Simulation summary

Compound  Symmetry  Method  Cell volume per atom [Å³ per atom]
Mg8Cd16Zn7PdO32  C2/m, monoclinic  r2SCANh  11.3
rhombohedral double perovskite Ba2BiTaO6  -  HSEsol  15.3
NbGaSi  Fdd2, orthorhombic  r²SCAN  15.5
Ag12Al5B  Amm2, orthorhombic  r²SCAN  16.2
K3TaTe4  Pnma, orthorhombic  r2SCAN+rVV10  38.6
Ti4W8Au3  I4/mmm, tetragonal  r²SCAN  16.1
Ag2ThF6  P-62m, hexagonal  r2SCAN+rVV10  14.0
Zn4In3Ga3As6Te4  P1, triclinic  r2SCAN+rVV10  26.3
Sc3V11C12  C2/m, monoclinic  r²SCAN  10.2
ScNi4As2  P42/mnm, tetragonal  r²SCAN  13.1
YAl3C3  Pnma  r²SCAN  12.5
ZnIn6Al2SnN10  P21, monoclinic  r²SCAN  14.0
CdSnAsP  I212121  r2SCAN+rVV10  26.5
YSc3Hf5Ge8Se24  Cm, monoclinic  r2SCAN+D4  25.0
LiHfPtGa  F-43m, cubic  r2SCAN+rVV10  15.3
Fe5Co2Al  Pmma, orthorhombic  r²SCAN  11.8
BiRh3O6  C2/m, monoclinic  r²SCAN  13.2
Hg2CdTeS2  Cc, monoclinic  r2SCAN+rVV10  28.2
Lu15Ga5Sn4  Cmcm, orthorhombic  r²SCAN  24.9
PbSi2O6  P-31m, trigonal  PBE0  9.6
Lu16Ti15SbO56  R-3m, rhombohedral  r²SCAN  11.5
Y2ZrRu2Ag2  I4/mmm, tetragonal  r²SCAN  19.5
RhTaO4  I41md  r²SCAN  11.2
Ta5Ag  C2/m  r²SCAN  18.0